PBEsol run on AuPdSn2 in P-3m1 finished: density of states within about 0.2 eV of the Fermi level = 0.329 states/eV per atom, mean Fermi velocity = 10.30 10⁵ m/s